Calculated properties

Al₅GaFe₁₀ in C2, no. 5 by SOGGA11 => average DOS within approximately ±0.4 eV of the Fermi level 0.905 states/eV per atom, spin polarization near EF -28.70 %, maximum spin magnetic moment on a single atom 2.088 μB
Sn₃Bi₂As₆ in Cm, no. 8, In atom occupying a Sn lattice site (In_Sn) (site 1 of 3), 1/9 substitution by MS-PBEl => average DOS within approximately ±0.4 eV of the Fermi level 0.283 states/eV per atom
Si₂CGe in Cm, no. 8, neutral antisite Ge on the Si sublattice (Ge_Si) (site 8 of 8), calculated in a cell of 48 atoms by r²SCAN => average DOS within approximately ±0.4 eV of the Fermi level 0.147 states/eV per atom
PtIr₇ in Fm-3m, no. 225, neutral interstitial O (Oᵢ), calculated in a cell of 32 atoms by OFR2 => average DOS within approximately ±0.4 eV of the Fermi level 1.059 states/eV per atom
Co₄N in Pm-3m, no. 221, Cd atom occupying a Co lattice site (Cd_Co) (14-fold site), x_Cd = 3.12% by PBEsol => average DOS within approximately ±0.4 eV of the Fermi level 1.196 states/eV per atom, spin polarization near EF -69.93 %, net μ_spin per cell 45.77 μB, maximum spin magnetic moment on a single atom 1.934 μB
gamma′-Co₃Ta, Nb atom occupying a Co lattice site (Nb_Co), 1/24 substitution by PBEsol => average DOS within approximately ±0.4 eV of the Fermi level 1.052 states/eV per atom
CuPt₇ in Fm-3m, no. 225, Co atom occupying a Pt lattice site (Co_Pt) (next to 12 Pt), 1/28 substitution by r²SCAN => average DOS within approximately ±0.4 eV of the Fermi level 1.047 states/eV per atom, spin polarization near EF -3.70 %, maximum spin magnetic moment on a single atom 2.284 μB
InIrFeTi in F-43m, no. 216, Pt atom occupying an Ir lattice site (Pt_Ir), 1/8 substitution by r²SCAN (remark: doubtful: the cell isn't fully relaxed) => average DOS within approximately ±0.4 eV of the Fermi level 0.769 states/eV per atom, spin polarization near EF -28.72 %, net μ_spin per cell 13.71 μB, maximum spin magnetic moment on a single atom 2.524 μB
Ga₂La₆NO in Fm-3m, no. 225, neutral vacant La site (Va_La), calculated in a cell of 30 atoms by r²SCAN => average DOS within approximately ±0.4 eV of the Fermi level 0.586 states/eV per atom
Ga₂Fe₃ in R-3m, no. 166, Hg atom occupying a Ga lattice site (Hg_Ga), 1/14 substitution by TM => average DOS within approximately ±0.4 eV of the Fermi level 0.628 states/eV per atom, spin polarization near EF -31.16 %, net μ_spin per cell 45.7 μB, maximum spin magnetic moment on a single atom 2.363 μB
InSrBa₂ in P4/mmm, no. 123 by r²SCAN => average DOS within approximately ±0.4 eV of the Fermi level 0.985 states/eV per atom
PtHf₄Se₆Te₄ in P3m1, no. 156 by HSE06+D3(BJ) (remark: doubtful: the average over energy may be far from the value at the Fermi level itself, and can even change the other way) => average DOS within approximately ±0.4 eV of the Fermi level 0.083 states/eV per atom